Calculated properties

DFT (r2SCAN) predicts that the (001) surface of Pt2SnO6 [C2/m] has a surface formation energy of 0.46 J m⁻². r2SCAN+D4 predicts that a HBr(100) slab [Pnma, orthorhombic] has a surface formation energy of 0.10 J m⁻². DFT (PBEsol) predicts that a Pd₄H₃(100) slab [Cmmm, orthorhombic] has a surface formation energy of 1.28 J m⁻². r2SCAN+rVV10 gives an ordered Sb₂Te₀.₅Se₂.₅(101̄7) slab [R3̄m, rhombohedral] a surface formation energy of 0.35 J m⁻². DFT (r2SCAN) predicts that a CuBS₂(001) slab [Cc, monoclinic] (remark: may be polar) has a surface formation energy of 0.42 J m⁻². r2SCAN+rVV10 predicts that a Cu₃Se₄(011̄4) slab [P3̄m1, trigonal] (remark: perhaps lowered by a distortion) has a surface formation energy of 0.21 J m⁻². DFT (r2SCAN) gives a WIrGa(311) slab [F4̄3m, cubic] a surface formation energy of 2.58 J m⁻². DFT (r2SCAN) predicts that a KAu₈Ga₁₄(0001) slab [P3̄m1, trigonal] (alt. termination) has a surface formation energy of 0.53 J m⁻².